crystal  symmetry  theory  remark  ΔH_mix from the P43212 end members Ge and Si [meV per atom]
Si5Ge  P2_1  HSE06  doubtful: it includes the strain energy of another functional's geometry  17.01